First-principles data

r2SCAN meta-GGA gives Ga2ZnPdLi2 (P-3m1) a bulk modulus of 77 GPa.
r2SCAN+rVV10 gives PtKRb (P4/nmm) a bulk modulus of 18 GPa.
r2SCAN meta-GGA gives H3O5LiS (R3) a bulk modulus of 25 GPa.
r2SCAN meta-GGA predicts that LiP (P21/c) has a bulk modulus of 42 GPa.